Simulation summary

PET-OMat-S (machine-learned potential) gives Mn2CoPt2Ni3 (Amm2) a bulk modulus K of 155 GPa.

DFT-PBEsol gives CaPb2S3 (I4/mmm) a bulk modulus K of 60 GPa.

PET-OMat-S (machine-learned potential) predicts that MgCrIn4Se8 (R3m) has a bulk modulus K of 49 GPa.

DFT-PBEsol gives SrAu4Bi4 (I4/m) a bulk modulus K of 54 GPa.

MACE-MPA-0 (machine-learned potential) gives Ga3Ge2 (R-3m) (remark: doubtful: it relaxed to a cell whose proportions differ from the given one's by over 8%) a bulk modulus K of 41 GPa.

DFT-HSE06 predicts that TiMo4Ge3 (I4/mmm) has a bulk modulus K of 193 GPa.

DFT-PBEsol predicts that Zn2Hg2STe3 (P3m1) has a bulk modulus K of 49 GPa.

PET-OMat-S (machine-learned potential) predicts that MoCr4Mg (F-43m) has a bulk modulus K of 188 GPa.

MACE-MPA-0 (machine-learned potential) predicts that Ba3Lu2O6 (I4/mmm) has a bulk modulus K of 86 GPa.

EAM (force field) predicts that Fe4Pt3Pd (Pmmm) has a bulk modulus K of 205 GPa.

PET-OMat-S+D3(BJ) (machine-learned potential) predicts that Ag2HfSO6 (Fm-3m) has a bulk modulus K of 204 GPa.

DFT-PBEsol gives Cr2ZnGa (I4/mmm) (remark: doubtful) a bulk modulus K of 102 GPa.

PET-OMat-S (machine-learned potential) gives ZrPdCuIn (F-43m) a bulk modulus K of 127 GPa.

DFT (LDA) gives CoNi7 (P-6m2) a bulk modulus K of 255 GPa.

DFT-r2SCAN predicts that Pt (Fm-3m) has a bulk modulus K of 265 GPa. In experiments on it, the bulk modulus is 276 GPa (fcc).

DFT-PBEsol gives Cs2NaFeF6 (Fm-3m) a bulk modulus K of 40 GPa.

DFT-PBEsol gives InAl4PAs4 (Imm2) a bulk modulus K of 71 GPa.

DFT-HSE06 predicts that Nb3Ru4Al (R-3m) has a bulk modulus K of 262 GPa.

DFT-r2SCAN gives Sr4BaO5 (I4/m) a bulk modulus K of 89 GPa.

DFT-PBEsol gives Rb3K2LiP2 (R-3m) a bulk modulus K of 16 GPa.

DFT-PBEsol predicts that ScNiSb (F-43m) (on the lattice of LuNiSb) has a bulk modulus K of 82 GPa.

rVV10 predicts that C12H10I2ZnN2O4 (P-1) (remark: doubtful: the cell isn't fully relaxed) has a bulk modulus K of 14 GPa.

PET-OMat-S (machine-learned potential) gives NiPd3 (P4/nmm) a bulk modulus K of 167 GPa.

DFT-r2SCAN gives Sn2PbCdS4 (Cmmm) a bulk modulus K of 63 GPa.

PET-OMat-S (machine-learned potential) gives PdAu6Sn (I4/mmm) a bulk modulus K of 125 GPa.

DFT-r2SCAN gives CoPdGeSi3 (R3m) (on the lattice of CoNiGeSi3) a bulk modulus K of 245 GPa.

DFT-PBEsol gives HfPd9Ga2 (P4/mmm) (on the lattice of HfPd9Sn2) a bulk modulus K of 139 GPa.

DFT-r2SCAN predicts that MnAl (Pm-3m) (remark: doubtful: the cell is unstable against strain in DFT) has a bulk modulus K of 94 GPa.

DFT (LDA) gives Li5PTe (P4/mmm) (on the lattice of Li5PSe) a bulk modulus K of 59 GPa.

rVV10 predicts that C6H6Br2N2O (P-1) has a bulk modulus K of 17 GPa.

EAM (force field) predicts that PtPdNi3 (Imm2) has a bulk modulus K of 188 GPa.

PET-MAD-S 1.6+D3(BJ) (machine-learned potential) gives CdSb2S4 (R-3m) a bulk modulus K of 46 GPa.